Simulation summary

1. hafnium disilicide (HfSi2) (No. 63), free-standing 1.3 nm diameter [001] nanowire, 30 atoms per repeat, as Hf10Si20: DFT (r2SCAN) (remark: this method missed its lab check on elements' work functions) Φ 3.78 eV
2. niobium arsenide (NbAs) (No. 109), free-standing 1.81 nm thick (112) film, 16 atomic layers, unlike faces with the top one Nb-terminated: DFT (r2SCAN) (remark: this method missed its lab check on elements' work functions; magnetic here, unlike the bulk, perhaps spuriously; the density wasn't fully converged) work function Φ averaged over both faces 4.14 eV
3. ditantalum nitride (Ta2N) (No. 164), free-standing 1.17 nm thick (01-11) film, 15 atomic layers, both faces Ta-terminated and cut 0.18 Å above the next N layer: DFT (r2SCAN) (remark: this method missed its lab check on elements' work functions) Φ 3.71 eV
4. an adlayer of CHC on Al-terminated Ni2Al3(10-11), 1.21 nm² cell: rev-vdW-DF2 (remark: the surface itself rearranges; at best metastable in rev-vdW-DF2) work function Φ at 9.1 nm⁻² 3.50 eV, average net Bader charge on each adsorbate at 9.1 nm^-2 -1.73 e, work function Φ at 10.8 nm⁻² 3.27 eV, average net Bader charge on each adsorbate at 10.8 nm^-2 -1.53 e
5. Al/Cu-terminated η2-CuAl(001) slab (axes b < c < a) with adsorbed atomic P, 1.23 nm² cell: rev-vdW-DF2 (remark: the surface itself rearranges; may be far too high, as forms that rebuild the surface were set aside) work function Φ at 10.6 nm⁻² 5.15 eV, average net Bader charge on each adsorbate at 10.6 nm^-2 -0.98 e, work function Φ at 13.0 nm⁻² 4.98 eV, average net Bader charge on each adsorbate at 13.0 nm^-2 -0.69 e
6. Pd2Al3 (P-3m1), free-standing 0.76 nm diameter [2-1-10] nanowire, 12 atoms per repeat, as Al7Pd5: RPBE on rescaled r2SCAN geometries (remark: this method missed its lab check on elements' work functions; partly reconstructed from the ideal cut) Φ 4.16 eV
7. IrSi (Pnma), free-standing 1.05 nm diameter [010] nanowire, 20 atoms per repeat, as Ir10Si10: RPBE on rescaled r2SCAN geometries (remark: this method missed its lab check on elements' work functions) Φ 4.56 eV
8. ZrSi2 (Cmcm), free-standing 0.59 nm diameter [001] nanowire, 6 atoms per repeat, as Zr2Si4: RPBE on rescaled r2SCAN geometries (remark: this method missed its lab check on elements' work functions) Φ 4.04 eV
9. initially bare Ru(0001), after adsorbing 1.3 I per nm², 0.76 nm² cell: rev-vdW-DF2//r2SCAN+rVV10 (remark: r2SCAN+rVV10 missed its lab check on level shifts) surface work function 4.81 eV, work function change relative to the unmodified surface -0.42 eV
10. rhodium silicide (RhSi) (No. 62), free-standing 1.91 nm thick (001) film, 24 atomic layers, both faces Si-terminated and cut 0.93 Å above the next Rh layer: RPBE on rescaled r2SCAN geometries (remark: this method missed its lab check on elements' work functions) Φ 4.63 eV
11. Os2Al3 (No. 139), free-standing 1.88 nm thick (101) film, 31 atomic layers, both faces Al-terminated and cut 0.59 Å above the next Al layer: RPBE on rescaled r2SCAN geometries (remark: this method missed its lab check on elements' work functions) Φ 3.86 eV
12. an adlayer of EtCp on Ir(100), 1.86 nm² cell: rev-vdW-DF2 (remark: a forced packing, past saturation) work function Φ at 3.2 nm⁻² 3.58 eV, average net Bader charge on each adsorbate at 3.2 nm^-2 -0.33 e, work function Φ at 3.8 nm⁻² 3.67 eV, average net Bader charge on each adsorbate at 3.8 nm^-2 -0.34 e
13. diplatinum silicide (Pt2Si) (No. 139), free-standing 0.2 nm thick (112) film, 1 atomic layer: PBEsol on rescaled r2SCAN geometries (remark: this method missed its lab check on elements' work functions) Φ 5.75 eV
14. OsAl (No. 221), free-standing 0.57 nm diameter [111] nanowire, 10 atoms per repeat, as Al5Os5: PBEsol on rescaled r2SCAN geometries (remark: this method missed its lab check on elements' work functions; partly reconstructed from the ideal cut) Φ 4.58 eV
15. osmium monosilicide (OsSi) (No. 221), free-standing 0.47 nm diameter [100] nanowire, 4 atoms per repeat, as Os2Si2: DFT (r2SCAN) (remark: this method missed its lab check on elements' work functions; magnetic here, unlike the bulk, perhaps spuriously) Φ 4.43 eV
16. cobalt (Co) (No. 225), free-standing 0.99 nm diameter [110] nanowire, 18 atoms per repeat: RPBE on rescaled PBEsol geometries (remark: this method missed its lab check on elements' work functions) Φ 4.32 eV
17. Al2Sc (No. 227), free-standing 2.4 nm thick (111) film, 21 atomic layers, both faces Al-terminated and cut 1.64 Å above the next Sc layer: RPBE on rescaled r2SCAN geometries (remark: this method missed its lab check on elements' work functions) Φ 4.24 eV
18. N-adsorbed Nb(110) (θ = 13.0 N/nm², initially adsorbate-free surface), 0.92 nm² cell: RPBE//r2SCAN+rVV10 (remark: a rebuilt layer, which a real surface needn't reach; r2SCAN+rVV10 missed its lab check on level shifts) surface work function 3.92 eV, work function change relative to the unmodified surface -0.47 eV
19. Cl-adsorbed Ta(110) (θ = 4.3 Cl/nm², initially adsorbate-free surface), 0.92 nm² cell: RPBE//r2SCAN+rVV10 (remark: r2SCAN+rVV10 missed its lab check on level shifts) surface work function 4.09 eV, work function change relative to the unmodified surface -0.54 eV
20. titanium disilicide (TiSi2) (No. 70), free-standing 2.03 nm diameter [100] nanowire, with a the shortest axis and c the longest, 111 atoms per repeat, as Ti37Si74: RPBE on rescaled r2SCAN geometries (remark: this method missed its lab check on elements' work functions) Φ 4.03 eV
21. Mo3Al (No. 223), free-standing 0.64 nm diameter [110] nanowire, 15 atoms per repeat, as Al4Mo11: DFT (r2SCAN) (remark: this method missed its lab check on elements' work functions) Φ 3.67 eV
22. nickel monoaluminide (NiAl) (No. 221), free-standing 1.92 nm diameter [111] nanowire, 122 atoms per repeat, as Al61Ni61: RPBE on rescaled r2SCAN geometries (remark: this method missed its lab check on elements' work functions) Φ 4.57 eV
23. ScAl (Pm-3m), free-standing 1.08 nm diameter [100] nanowire, 16 atoms per repeat, as Al8Sc8: PBEsol on rescaled r2SCAN geometries (remark: this method missed its lab check on elements' work functions) Φ 3.56 eV
24. initially bare TiN(100), after adsorbing 2.8 I per nm², 0.71 nm² cell: RPBE//r2SCAN+rVV10 surface work function 5.22 eV, work function change relative to the unmodified surface 2.58 eV
25. Cu3Al (No. 59), free-standing 0.74 nm diameter [001] nanowire, with the a axis shorter than b, 16 atoms per repeat, as Al4Cu12: RPBE on rescaled r2SCAN geometries (remark: this method missed its lab check on elements' work functions) Φ 4.32 eV
26. scandium trialuminide (Al3Sc) (No. 221), free-standing 1.3 nm thick (110) film, 9 atomic layers, both faces Al-terminated, with 4.2 O atoms/nm² adsorbed in an ordered layer on the top face: RPBE on rescaled r2SCAN geometries (remark: this method missed its lab check on elements' work functions) work function Φ averaged over both faces 3.94 eV
27. Cl-adsorbed Rh(100) (θ = 20.9 Cl/nm², initially adsorbate-free surface), 1.15 nm² cell: RPBE//r2SCAN+rVV10 (remark: a rebuilt layer, which a real surface needn't reach; r2SCAN+rVV10 missed its lab check on level shifts; r2SCAN+rVV10's magnetism here may be an artefact) surface work function 6.79 eV, work function change relative to the unmodified surface 1.87 eV
28. acac overlayer on the mixed Al/Rh termination of RhAl(110), 1.01 nm² cell, acac: acetylacetonate: rev-vdW-DF2 (remark: a lone adsorbate has a lower form) work function Φ at 1.0 nm⁻² 3.92 eV, average net Bader charge on each adsorbate at 1.0 nm^-2 -0.97 e
29. Ru2Al3 (No. 139), free-standing 0.92 nm diameter [100] nanowire, 15 atoms per repeat, as Al9Ru6: RPBE on rescaled r2SCAN geometries (remark: this method missed its lab check on elements' work functions) Φ 4.11 eV
30. titanium trialuminide (Al3Ti) (No. 139), free-standing 0.94 nm diameter [110] nanowire, D022 structure, 24 atoms per repeat, as Al18Ti6: DFT (r2SCAN) (remark: this method missed its lab check on elements' work functions; magnetic here, unlike the bulk, perhaps spuriously) Φ 4.05 eV
31. trimolybdenum silicide (Mo3Si) (No. 223), free-standing 0.64 nm diameter [110] nanowire, 15 atoms per repeat, as Mo11Si4: RPBE on rescaled r2SCAN geometries (remark: this method missed its lab check on elements' work functions) Φ 3.59 eV
32. F-adsorbed Ag(111) (θ = 4.6 F/nm², initially adsorbate-free surface), 0.86 nm² cell: rev-vdW-DF2//r2SCAN+rVV10 (remark: r2SCAN+rVV10 missed its lab check on level shifts) surface work function 6.16 eV, work function change relative to the unmodified surface 1.42 eV